DFT results

At the HSE level, tetragonal Ca₂MgAsN (P4/mmm) shows a lowest optical phonon at the zone centre (negative if imaginary) of 44.66 cm⁻¹.
At the PET-OMat-S (machine-learned potential) level, orthorhombic VSi₂C₃ (Cmc2₁) shows a lowest optical phonon at the zone centre (negative if imaginary) of 138.4 cm⁻¹.
At the SevenNet-0 (machine-learned potential) level, orthorhombic Sr₂NiF₆ (Cmce) shows a lowest optical phonon at the zone centre (negative if imaginary) of -95.78 cm⁻¹.
According to r²SCAN, rhombohedral NiCr₂TiO₆ (R3) has a lowest optical phonon at the zone centre (negative if imaginary) of 207.5 cm⁻¹.
According to PET-OMAD-S (machine-learned potential), monoclinic La₄Al₃In (C2/m) has a lowest optical phonon at the zone centre (negative if imaginary) of 74.08 cm⁻¹.
At the GAM level, trigonal Ga₂Al₄Sb₃As₃ (P3m1) shows a lowest optical phonon at the zone centre (negative if imaginary) of 34.81 cm⁻¹.
At the HSE03 level, W3Ag2Ni (P4/mmm) shows a lowest optical phonon at the zone centre (negative if imaginary) of 60.20 cm⁻¹.
According to MACE-MPA-0 (machine-learned potential), In5AlAs3Sb3 (Amm2) has a lowest optical phonon at the zone centre (negative if imaginary) of 16.63 cm⁻¹.
At the rigid-ion Morse (force field) level, monoclinic Gd₂Zr₂O₇ (C2/m) shows a lowest optical phonon at the zone centre (negative if imaginary) of 38.05 cm⁻¹.
At the MACE-MPA-0 (machine-learned potential) level, hexagonal Ta₄GaGeC₂ (P-6m2) shows a lowest optical phonon at the zone centre (negative if imaginary) of 60.27 cm⁻¹.
According to SevenNet-l3i5 (machine-learned potential), orthorhombic Ti₅NbNi₆ (Immm) has a lowest optical phonon at the zone centre (negative if imaginary) of -70.67 cm⁻¹.
According to SevenNet-l3i5 (machine-learned potential), orthorhombic V₂C (Pnma) has a lowest optical phonon at the zone centre (negative if imaginary) of 94.05 cm⁻¹.